Cu2InTe2S (Cc)
functional: r2SCAN+rVV10
average Bader volume of Cu: 15.4 Å^3
average Bader volume of In: 22.1 Å^3
average Bader volume of Te: 35.3 Å^3
average Bader volume of S: 24.9 Å^3

MgSnP (C2/m)
functional: r2SCAN+rVV10
average Bader volume of Mg: 7.3 Å^3
average Bader volume of Sn: 29.2 Å^3
average Bader volume of P: 41.7 Å^3